Computed values

MnZnSe₂ (P3̄m1, trigonal), (101̄0) facet, slab thickness = 13.0 Å by PBEsol → work function 5.04 eV